Computed values

Calculations on the coincidence interface of Rh(111) with N-terminated WC-type TaN(0001) (matched at 16:13 surface cells, rotated by 13.9°, TaN strained by 1.5% and 1.5%) with DFT-r2SCAN (remark: an idealized interface) yield a closest approach of Rh and N atoms across the interface of 1.97 Å and a closest approach of Rh and Ta atoms across the interface of 2.96 Å.